Simulation summary

With ωB97M-V/C-PCM//B3LYP-D4, we obtain for the aqueous cleavage of the Si-N bond of SiF3-N(SiH3)2 (a cluster model of silicon nitride) by HF2⁻ (4 further explicit waters, etchant at 1 mol/L, associative path) (remark: this method missed its lab check; the change with temperature is unreliable; ωB97M-V's Si-N barriers are far below those from measured etch rates) a common logarithm of the transition-state theory (TST) rate per bond per second in 1 molar etchant at 80 °C of 7.0. Calculations on the oxidation of the Si-Si bond in the SiF3-Si(GeH3)3 cluster (a model for SiGe) by CH3C(O)OOH in aqueous medium (3 extra explicit H2O, [etchant] = 1 M, multistep oxidation pathway) with PBE0-D3(BJ)/SMD//B3LYP-D4 (remark: this method missed its lab check; the change with temperature is unreliable) yield a common logarithm of the transition-state theory (TST) rate per bond per second in 1 molar etchant at 80 °C of 5.0. Calculations on the wet-etch step in which H3PO4 and H3O⁺ in water jointly break the Si-O bond of the SiO2 cluster model Si(OSiH3)(OH)F-OSiH3 (3 additional explicit water molecules, 1 M preassociated etchant, associative pathway) with ωB97M-V/C-PCM//B3LYP-D4 (remark: this method missed its lab check; the change with temperature is unreliable) yield a log10 of the Eyring rate constant per bond (s⁻¹) at 80 °C and 1 M preassociated etchant of -1.9 and a log10 of the Eyring rate constant per bond (s⁻¹) at 160 °C and 1 M preassociated etchant of -1.4. With ωB97M-V/C-PCM//B3LYP-D4, we obtain for the aqueous cleavage of the Si-C bond of Si(OH)-CH2 at a corner of the cage Si4(CH2)6, whose other corners bear H (a cluster model of SiC) by acid hydrolysis with H3O⁺ (3 further explicit waters, etchant at 1 mol/L, dissociative path) (remark: this method missed its lab check; the change with temperature is unreliable; probably too high, as the hydronium must stay beside the bond) a common logarithm of the transition-state theory (TST) rate per bond per second in 1 molar etchant at 80 °C of -11.8 and a common logarithm of the transition-state theory (TST) rate per bond per second in 1 molar etchant at 160 °C of -9.1. Calculations on Al(OH)2(H2O)–AsH2 + H3O⁺(aq) (Al–As acid hydrolysis, AlAs cluster model) (3 more waters included explicitly, 1 mol dm⁻³ etchant, proceeds by hydrolysis) with LC-ωPBE-D3(BJ)/SMD//B3LYP-D4 (remark: this method missed its lab check; the change with temperature is unreliable; the metal has fewer neighbors than in many solids, so may react far more easily than its film; the metal may hold too few waters; ωB97M-V's barriers on metals are below measured ones) yield a common logarithm of the transition-state theory (TST) rate per bond per second in 1 molar etchant at 80 °C of 5.1 and a common logarithm of the transition-state theory (TST) rate per bond per second in 1 molar etchant at 160 °C of 4.7. Calculations on Si nitride Si-N bond cleavage by OH⁻ (Si(OH)3-NHSiH3 cluster, aqueous phase) (2 additional explicit water molecules, 1 M etchant, associative mechanism) with ωB97M-V/C-PCM//B3LYP-D4 (remark: this method missed its lab check; the change with temperature is unreliable; ωB97M-V's Si-N barriers are far below those from measured etch rates) yield a common logarithm of the transition-state theory (TST) rate per bond per second in 1 molar etchant at 80 °C of 4.7. With PBE0-D3(BJ)/SMD//B3LYP-D4, we obtain for aqueous-phase Ti–O bond breaking by the OH⁻ anion in titanium silicate modeled by the TiF3-OSi(OH)3 cluster (3 more waters included explicitly, 1 mol dm⁻³ etchant, proceeds by hydrolysis) (remark: this method missed its lab check; the change with temperature is unreliable; the metal has fewer neighbors than in many solids, so may react far more easily than its film; the metal may hold too few waters; ωB97M-V's barriers on metals are below measured ones; forms with a further bridge, which can be much lower, were left out) a common logarithm of the transition-state theory (TST) rate per bond per second in 1 molar etchant at 80 °C of 9.1. With DLPNO-CCSD(T)/CBS//B3LYP-D4 plus ωB97M-V/SMD solvation, we obtain for the reaction of HF2⁻ with the SiGe oxide model cluster Ge(OH)3-OSiH3 in water that breaks the Ge–O bond (1 additional explicit water molecule(s), etchant 1 mol/L, associative pathway) (remark: this method missed its lab check; the change with temperature is unreliable; with so few waters the barrier may be far off) a common logarithm of the transition-state theory (TST) rate per bond per second in 1 molar etchant at 80 °C of 6.2. Calculations on the Si–N bond-breaking reaction of Si(NH2)2(OH)-NH2 (a cluster representing silicon nitride) with F⁻ and NH4⁺ in water (3 additional explicit water molecules, 1 M preassociated etchant, associative pathway) with DLPNO-CCSD(T)/CBS//B3LYP-D4 plus ωB97M-V/SMD solvation (remark: this method missed its lab check; the change with temperature is unreliable; ωB97M-V's Si-N barriers are far below those from measured etch rates) yield a log10 of the Eyring rate constant per bond (s⁻¹) at 80 °C and 1 M preassociated etchant of 6.6. With PBE0-D3(BJ)/SMD//B3LYP-D4, we obtain for the aqueous cleavage of the Si-O bond of SiH2(GeH3)-OH (a cluster model of SiGe) by HF2⁻ (3 further explicit waters, etchant at 1 mol/L, associative path) (remark: this method missed its lab check; the change with temperature is unreliable; rough, as its top isn't a saddle) a common logarithm of the transition-state theory (TST) rate per bond per second in 1 molar etchant at 80 °C of 3.9. Calculations on Si nitride Si-N bond cleavage by H2PO4⁻ (SiH(OH)2-NHSiH3 cluster, aqueous phase) (3 additional explicit water molecules, 1 M etchant, associative mechanism) with LC-ωPBE-D3(BJ)/SMD//B3LYP-D4 (remark: this method missed its lab check; the change with temperature is unreliable; ωB97M-V's Si-N barriers are far below those from measured etch rates) yield a common logarithm of the transition-state theory (TST) rate per bond per second in 1 molar etchant at 80 °C of 3.1 and a common logarithm of the transition-state theory (TST) rate per bond per second in 1 molar etchant at 160 °C of 2.9. With LC-ωPBE-D3(BJ)/SMD//B3LYP-D4, we obtain for the reaction of NH2OH, via its O atom, with the SnO2 cluster model Sn(OH)3-OSn(OH)3 that breaks the Sn–O bond in aqueous solution (3 additional explicit waters, etchant concentration 1 mol/L, via initial coordination of the entering group to the metal) (remark: this method missed its lab check; the change with temperature is unreliable; the metal has fewer neighbors than in many solids, so may react far more easily than its film; the metal may hold too few waters; ωB97M-V's barriers on metals are below measured ones; forms with a further bridge, which can be much lower, were left out) a common logarithm of the transition-state theory (TST) rate per bond per second in 1 molar etchant at 80 °C of 7.2.